Computed values

Calculations on AgLaO4Ru (space group P1) with r²SCAN+U yield a net magnetic moment of 0.03 μB/atom. Calculations on AlPdScTe5 (space group P2/m) with r²SCAN+rVV10 yield a net magnetic moment of 0.00 μB/atom. Calculations on CrSiZr (space group P-62m) with r2SCAN yield a net magnetic moment of 0.62 μB/atom. Calculations on Na3Os5Pb2 (space group P3m1) with r2SCAN yield a net magnetic moment of 0.00 μB/atom. Calculations on NbS3V (space group P312) with r²SCAN+rVV10 (remark: the magnetic order is undecided) yield a net magnetic moment of 0.00 μB/atom. Calculations on CrGa3Te6 (space group P21/m) with r²SCAN+rVV10 (remark: the magnetic order is undecided) yield a net magnetic moment of 0.30 μB/atom. With r²SCAN+rVV10, we obtain for Hf3P4 (space group Cmmm) a net magnetic moment of 0.00 μB/atom. With r2SCAN, we obtain for AgZnAlO3 (space group P1) a net magnetic moment of 0.00 μB/atom.